DFT results

* LuFeAl2 in Cmcm, element: Fe: DFT-r2SCAN ⁵⁷Fe ΔδIS (max − min over sites) 0.00 mm/s, ⁵⁷Fe quadrupole splitting 0.47 mm/s